Formula & Symmetry & System & Functional & Remark & Result \\
\hline
ordered Hf₀.₅Zr₀.₅O₂ & Pc & point defect Nᵢ, net spin 0 μB at charge +1 and 1 μB at charge 0 & DFT-HSE06 & one vibration describes it poorly; from an extrapolated curve; such values missed their lab check & dimensionless Huang–Rhys coupling constant S for the defect relaxing in charge state 0 from its charge +1 geometry 110 \\
hafnon (HfSiO₄) & - & point defect Sb_Hf, net spin 1 μB at charge -2 and 0 μB at charge -3 & DD-r²SCAN & one charge is never the lowest (negative U); a lower electronic state was found; one vibration describes it poorly; such values missed their lab check & dimensionless Huang–Rhys coupling constant S for the defect relaxing in charge state -2 from its charge -3 geometry 87; effective phonon energy at charge -2, -2/-3 configuration coordinate 31 meV; dimensionless Huang–Rhys coupling constant S for the defect relaxing in charge state -3 from its charge -2 geometry 29; effective phonon energy at charge -3, -2/-3 configuration coordinate 50 meV; luminescence band width at 0 K for capture of a hole by the defect with charge -3 0.47 eV \\
α-Al2O3 & R-3c & Te on O's site, net spin 0 μB at charge 0 and 1 μB at charge -1 & DFT-HSE06 & one charge is never the lowest (negative U); one vibration describes it poorly; such values missed their lab check & dimensionless Huang–Rhys coupling constant S for the defect relaxing in charge state 0 from its charge -1 geometry 86; effective phonon energy at charge 0, 0/-1 configuration coordinate 27 meV; effective phonon energy at charge -1, 0/-1 configuration coordinate 30 meV; luminescence band width at 0 K for capture of a hole by the defect with charge -1 0.66 eV \\
α-quartz SiO₂ & - & Zr_Si-S_O, net spin 0 μB at charge +2 and 1 μB at charge +1, in a metastable form at charge +2 & DFT-r2SCAN & it has rearranged away from the named sites; one vibration describes it poorly; from an extrapolated curve; such values missed their lab check & dimensionless Huang–Rhys coupling constant S for the defect relaxing in charge state +2 from its charge +1 geometry 38 \\
beta-Ga₂O₃ & C2/m & Vac_O-S_O, on the O site with 3 Ga neighbours at a mean 1.91 Å and the O site with 3 Ga neighbours at a mean 1.91 Å, net spin 0 μB at charge +2 and 1 μB at charge +1, in a metastable form at charge +2 & DFT-HSE06 & one charge is never the lowest (negative U); one vibration describes it poorly; such values missed their lab check & dimensionless Huang–Rhys coupling constant S for the defect relaxing in charge state +2 from its charge +1 geometry 86; effective phonon energy at charge +2, +2/+1 configuration coordinate 14 meV; effective phonon energy at charge +1, +2/+1 configuration coordinate 21 meV \\
zincblende GaAs & - & Vac_As-Si_As, net spin 1 μB at charge +1 and 0 μB at charge 0 & DFT-r2SCAN & one charge is never the lowest (negative U); one vibration describes it poorly; one charge would lose its carrier to a band; from an extrapolated curve; such values missed their lab check & dimensionless Huang–Rhys coupling constant S for the defect relaxing in charge state +1 from its charge 0 geometry 65 \\
alpha-quartz GeO₂ & P3₁21 & point defect Mg_Ge, net spin 0 μB at charge 0 and 1 μB at charge -1, in a metastable form at charge 0 & DD-r²SCAN & it has rearranged away from the named sites; a lower electronic state was found; one vibration describes it poorly; from an extrapolated curve; such values missed their lab check & dimensionless Huang–Rhys coupling constant S for the defect relaxing in charge state -1 from its charge 0 geometry 290 \\